{"formula": "La4SiSbSe2", "sg": "P2/m, #10", "xc": "r2SCAN+rVV10", "DOS(E_F) (with SOC) [per eV per atom]": 0.29}
{"formula": "Cs2AgRuCl6", "sg": "Fm-3m", "xc": "r2SCAN+rVV10", "crystallographic density D_x [g/cm^3]": 4.38}